First-principles data

crystal  system  functional  remark  result
gas-phase reaction Al(CH3CH(CH3)O)(CH3)2 + Si(NH2)(OSiH3)3 → Al(NHSi(OSiH3)3)(CH3CH(CH3)O)(CH3) + CH4  second reactant: a molecular model of an amino group on oxide; surface modeled: silicon oxynitride  PW6B95-D3(BJ)//ωB97X-D3(BJ)  not checked against measurements  enthalpic barrier at 298 K from infinitely separated reactants along the singlet reaction path -14.4 kJ mol⁻¹
gas-phase reaction ZnCl(OiPr) → ZnHCl + Me2CO  -  CCSD(T)//PBE0-D3(BJ)  not checked against measurements  ΔH‡_298K for a single step 130.6 kJ mol⁻¹
gas-phase reaction Al(OMe)3 + H2S → Al(OMe)2(SH) + MeOH  -  PBE0-D3(BJ)  not checked against measurements; the saddle lies below the separated products; the reactants first form a complex; the barrier from the reactants' complex may be much higher  ΔH‡ (298 K), one step, relative to separated reactants -34.9 kJ mol⁻¹; activation entropy at 298 K and 1 bar for a single step, relative to separated reactants -145 J/(mol K)
gas-phase reaction SiH2Me2 → SiHMe + CH4  -  r2SCAN-D4//PBE0-D3(BJ)  the same calculation in ωB97M-V missed its lab check  ΔH‡_298K for a single step 292.1 kJ mol⁻¹
the gas-phase reaction CoCp(CO) + cyclo[NHSiH2NHSiH2] → CoH(cyclo[NSiH2NHSiH2])Cp(CO)  second reactant: a molecular model of a silazane ring of two Si; surface modeled: silicon nitride  PW6B95-D3(BJ)//ωB97X-D3(BJ)  not checked against measurements; a structure keeps a stray imaginary mode  enthalpic barrier at 298 K from infinitely separated reactants along the singlet reaction path 85.8 kJ mol⁻¹
gas-phase reaction AsH2(tBu) + H2O → AsH(tBu)(OH) + H2  -  ωB97M-V//PBE0-D3(BJ)  not checked against measurements; the barrier from the reactants' complex may be much higher  ΔH‡ (298 K), one step, relative to separated reactants 225.9 kJ mol⁻¹; ΔG‡ (298 K, 1 bar), one step, relative to separated reactants 271 kJ mol⁻¹; ΔG‡ (500 K, 1 bar), one step, relative to separated reactants 303 kJ mol⁻¹; ΔG‡ (700 K, 1 bar), one step, relative to separated reactants 334 kJ mol⁻¹
gas-phase silylation reaction SiCl(CH3)3 + SiH4 → CH3SiCl(CH3)SiH3 + CH4  -  ωB97M-V//ωB97X-D3(BJ)  not checked against measurements  enthalpic barrier at 298 K from infinitely separated reactants along the singlet reaction path 315.6 kJ mol⁻¹
gas-phase reaction Hf(MeCp)2Me(OMe) + NH3 → Hf(MeCp)2(NH2)(OMe) + CH4  -  CCSD(T)//PBE0-D3(BJ)  not checked against measurements; the barrier from the reactants' complex may be much higher  ΔH‡ (298 K), one step, relative to separated reactants 99.3 kJ mol⁻¹